Computed values

compound & symmetry & theory & remark & result \\
\hline
TiAuAl & P63/mmc & r2SCAN & - & highest magnetic moment on any atom 0.83 μB; spontaneous magnetization 0.00 T; abs(P(E$_{F}$)) 0.00 %; energy gain of the FM state over the most stable alternative spin configuration -14 meV per magnetic atom \\
AgZnGaTe$_{3}$ & Cm, no. 8 & the study of doping limits (r2SCAN+rVV10, against HSE06's band edges) & - & upper limit of the Fermi level under n-type doping, measured down from the CBM 0.44 eV; p-type pinning level E$_{pin}$ − E$_{VBM}$ -0.18 eV \\
Sr$_{3}$Ni$_{3}$Ga$_{4}$ & R3m, no. 160 & r2SCAN & - & atomic volume 21.3 Å3/atom \\
CuMg2AlSe4 & I-42m & r2SCAN & - & bulk modulus B 58 GPa \\
TiBe12 & I4/mmm & r2SCAN & - & total magnetic moment per atom 0.00 μB/atom \\
Cd$_{4}$TeSe$_{2}$S & I$\bar{4}$2m, no. 121 & DD-RSH-CAM with spin-orbit coupling & - & calculated band gap 1.86 eV \\
Ta$_{2}$Cr$_{2}$C$_{3}$ & C2/m, no. 12 & r2SCAN & - & formation enthalpy -0.40 eV per atom \\
PuCu$_{4}$Ga & Cmmm, no. 65 & r2SCAN & the magnetic order is undecided & total magnetic moment per atom 0.93 μB/atom \\
CsNbN$_{2}$ & Fd$\bar{3}$m, no. 227 & r2SCAN+rVV10 & - & formation enthalpy -1.04 eV per atom \\
Tl$_{2}$Cu$_{2}$SnTe$_{4}$(001) surface & Ibam, no. 72 & r2SCAN+rVV10 & perhaps lowered by a distortion & γ$_{surf}$ 0.30 J/m^2 \\
NdPd3Si2 & C2/m, monoclinic & r2SCAN & - & formation enthalpy -0.91 eV per atom \\
Ir2Ga & Pnma & HSE06 & - & calculated band gap 0.00 eV \\